Simulation summary

Calculations on Na2PdC2 (space group P-3m1) (-3.6% uniaxial strain along [0001]) with HSE06 yield a mean transverse strain of 0.804 %.
Calculations on D022 NbNi3 (uniaxially strained by +2% along [001]) with r2SCAN yield a mean transverse strain of -0.643 %.
Calculations on tetragonal Si3Ge2Sn (space group I-4m2) (uniaxially strained by -1.2% along [001]) with r2SCAN yield a mean transverse strain of 0.337 %.
Calculations on trigonal Pt3Ag2Cu (space group P-3m1) (uniaxially strained by +2% along [11-20]) with r2SCAN yield a mean transverse strain of -0.639 %.
Calculations on orthorhombic BaCu3O4 (space group Cmmm) (uniaxially strained by +4.5% along [001]) with r2SCAN yield a mean transverse strain of -0.348 %.
With r2SCAN, we obtain for δ-WC (uniaxially strained by +1.6% along [0001]) a mean transverse strain of -0.273 %.
With r2SCAN, we obtain for LaPdSi (space group P-6m2) (+2.4% uniaxial strain along [1-100]) a mean transverse strain of -0.948 %.
With r2SCAN, we obtain for HgGa4Sb4Te (space group R3m) (-1% uniaxial strain along [11-20]) a mean transverse strain of 0.237 %.
With r2SCAN, we obtain for tetragonal In2Ga2BAs5 (space group I-4m2) (uniaxially strained by +4.5% along [110]) a mean transverse strain of -1.280 %.